Task: estimate the r²SCAN+rVV10 result for Fm-3m Ag(111) on Cmce Ba5Sb4(201), fit 2.
Answer: shortest interatomic distance across the interface 2.77 Å and dipole potential step across the interface 1.63 eV

Task: estimate the r²SCAN+rVV10 with HSE06 band edges result for Zr₂N₂S(0001) on YCuO₂(11-20).
Answer: valence band lineup (Zr₂N₂S measured from YCuO₂) 1.22 eV and conduction band lineup (Zr₂N₂S measured from YCuO₂) -1.28 eV

Task: estimate the DFT (r2SCAN) result for an Al₃Ru gate electrode on ZrO₂ (remark: a learned potential made the glass).
Answer: work function of the separated electrode 4.06 eV and work of adhesion Wad for rigid separation 2.26 J m-2

Q: What does r²SCAN+rVV10 with HSE06 band edges give for MgO(100) on BiInO₃(110)?
A: The valence band lineup (MgO measured from BiInO₃) is 0.126 eV and the conduction band lineup (MgO measured from BiInO₃) is 2.98 eV.

Q: What does r²SCAN+rVV10 give for Ag(111) on a MnS(100) substrate (remark: this method failed a lab check: work of separation)?
A: The ideal work of separation is 0.884 J m-2.

Task: estimate the HSE06 with r²SCAN's spin-orbit shift result for WSi2N4 on ZrS3.
Answer: calculated band gap Eg of ZrS₃ 2.01 eV and calculated band gap Eg of WSi₂N₄ 2.73 eV

Q: What does r²SCAN+rVV10 give for Pt₂Si(101) on a Ge(111) substrate (remark: this method failed a lab check: work of separation)?
A: The ideal work of separation is 2.78 J m-2.

Q: What does r²SCAN+rVV10 give for the VAgP₂Se₆ homobilayer?
A: The normal stiffness Kn is 48.1 GPa/nm, the shear stiffness Ks is 11.9 GPa/nm and the vdW gap between facing atomic planes is 3.21 Å.